Simulation summary

| Formula | Symmetry | System | Theory | Result |
|---|---|---|---|---|
| B4Mn2Ti | Immm | - | MS-PBEl | density of states within about 0.2 eV of the Fermi energy 0.286 states/eV per atom; spin polarisation in the vicinity of the Fermi level 1.99 %; largest local magnetic moment (spin contribution) 2.320 μB |
| AgO6V2 | P-1 | under 6 GPa | DFT (r2SCAN) | largest local magnetic moment (spin contribution) 0.068 μB |